Calculated properties

Calculations on titanium at the hafnium position adjacent to scandium at the hafnium position in polar orthorhombic hafnium oxide [Pca2_1] (charge 0, spin 1/2, about C1 symmetry) with PBEsol on HSE06 geometries (remark: a lower, rearranged state exists; the electron may be partly the host's own) yield a total spin population on the Hf atoms of -0.02 electrons, a total spin population on the O atoms of 1.05 electrons, a total spin population on the Sc atoms of -0.01 electrons and a total spin population on the Ti atoms of -0.03 electrons.
With hybrid DFT (HSE06), we obtain for La on Hf's site next to Ti on Hf's site in HfZrO4 [Pc] (polar orthorhombic phase, Hf and Zr in alternate (001) planes, charge 0, spin 1/2, about C1 symmetry) (remark: a lower, rearranged state exists) a total spin population on the Hf atoms of -0.01 electrons, a total spin population on the La atoms of 0.01 electrons, a total spin population on the O atoms of 1.05 electrons, a total spin population on the Ti atoms of -0.04 electrons and a total spin population on the Zr atoms of -0.01 electrons.